Computed values

Sr₆GaBiO₂ [P4/mmm] was studied in SevenNet-l3i5 (machine-learned potential), where its bulk modulus equals 29 GPa.
Within PBE+D3(BJ), Br substituting for Cl in CaCl2 [R-3m] (1 in 32) is found to have a substitution energy of 0.42 eV.
The (100) surface of epsilon-HfH2 [I4/mmm] (6.9 Å film) was studied in r²SCAN, where its E_vac − EF equals 3.15 eV.
Within PBE, WGeSi [I4mm] (remark: doubtful: it includes the strain energy of another functional's geometry) is found to have an E_f of -0.07 eV per atom.